DFT results

| formula | system | functional | remark | result |
|---|---|---|---|---|
| bare Ru(0001) | reaction HfI4 → HfI4* (between the inhibitors) at a full inhibitor layer of butanal (bound by butanal → C4H7O* + ½ H2; 3.8 per nm²), 1.57 nm² cell | optB88-vdW//r2SCAN+rVV10 | not checked against measurements; the inhibitors move aside, over an unknown barrier | reaction energy from the separated reactants to the adsorbed products -2.43 eV |
| decomposition of surface-bound CH3NH to surface-bound CH2NH and hydrogen adatom on Mo(111) | - | r2SCAN+rVV10//rev-vdW-DF2 | not checked against measurements | ΔE_rxn (species adsorbed separately) -0.26 eV |